DFT results

Al8C3Si3 (space group Cm) was studied in SCAN (remark: doubtful: it includes the strain energy of another functional's geometry), where its heat of formation equals 0.12 eV atom⁻¹.